Computed values

Within WC, 6H-carborundum (P6$_{3}$mc, No. 186) (+4.5% biaxial strain in the (0001) plane) is found to have a hole conductivity effective mass (directional harmonic mean) of 0.515 mₑ. In experiments on unstrained SiC (6H, P63mc), the hole mass is 1 m_e (single overall value).

monoclinic TlAu$_{3}$S$_{2}$ (C2/m, No. 12) was studied in DFT-PBEsol, where its hole conductivity effective mass (directional harmonic mean) equals 0.967 mₑ.

Within DFT (LDA), trigonal TiSiC$_{2}$ (P3m1, No. 156) is found to have a hole conductivity effective mass (directional harmonic mean) of 1.528 mₑ.

Within SCAN, cubic SnSiO$_{4}$ (F$\bar{4}$3m, No. 216) (remark: doubtful) is found to have a hole conductivity effective mass (directional harmonic mean) of 2.598 mₑ.